DFT results

* wurtzite GaN (space group P6_3mc, hexagonal), Ga antisite on the N site (Ga_N), charge +3, spin 1/2, about Cs symmetry, nucleus: Ga with 3 N at 1.85 to 1.99 Å and 1 Ga at 2.39 Å, 2.39 Å from the atom with the most spin, mean of 2 alike: PBEsol on HSE06 geometries (remark: this charge is never the stable one) ⁶⁹Ga nuclear quadrupole coupling eQV_zz/h 70.6 MHz, spin density integrated over the atom's Voronoi cell 0.058 electrons
* monoclinic Ga2O3, Co at the Ga position (Co_Ga), charge -1, spin 3/2, on the Ga site with 6 O at a mean 2.00 Å, about Cs symmetry, nucleus: Ga with 4 O at 1.84 Å, 3.26 Å from the atom with the most spin: r2SCAN on HSE06 geometries ⁶⁹Ga nuclear quadrupole coupling eQV_zz/h -19.4 MHz, spin density integrated over the atom's Voronoi cell 0.002 electrons